DFT results

CdHg2Se5Zn2(100) (I-4m2), film thickness 4.2 Å by DFT (LDA) → ionization energy 5.55 eV
Ag2SiAs2 (I-42d), (110) surface, 9.6 Å film by sX-LDA → ionization energy 5.52 eV
Zr3TiS8 (R-3m), sheet, 3 layers by r²SCAN+D3(BJ) → ionization energy 6.60 eV
Ga4AlP3Sb2 (Cm), (010) surface, 6.1 Å film by DFT-HSE06 → ionization energy 5.49 eV
AuBrCa2O2(11-20) (R-3m), film thickness 9.4 Å by r²SCAN+D4 → ionization energy 4.30 eV
Mo2SSe3, sheet by optB88-vdW (remark: doubtful) → ionization energy 5.76 eV
CdHgSe3Zn(010) (Cm), film thickness 4.2 Å by optB86b-vdW → ionization energy 5.72 eV
Mo3Se10W2, sheet by DFT-PBEsol → ionization energy 5.27 eV